Simulation summary

Calculations on Nb4NiPt3 in Fmm2 with LDA (remark: doubtful: it includes the strain energy of another functional's geometry) yield a mixing energy relative to NbPt and NbNi in the Pmma structure of 18.45 meV atom⁻¹. With PET-OMat-S (machine-learned potential), we obtain for Nb4Ni3Pt in Fmm2 (remark: doubtful: the cell and its end members may not have kept one structure) a mixing energy relative to NbPt and NbNi in the Pmma structure of 12.10 meV atom⁻¹.